Computed values

| compound | system | theory | remark | reaction energy at infinite separation of the adsorbed species [eV] |
|---|---|---|---|---|
| reaction Ru(EtCp)2* + H* → Ru(EtCp)* + EtCpH* on Ru(0001) | EtCpH: 1-ethylcyclopentadiene | optB88-vdW//rev-vdW-DF2 | this method puts whole depositions too far uphill | -1.56 |
| the reaction PH2* → PH* + H* on Mo(110) | - | rev-vdW-DF2 | not checked against measurements | -1.03 |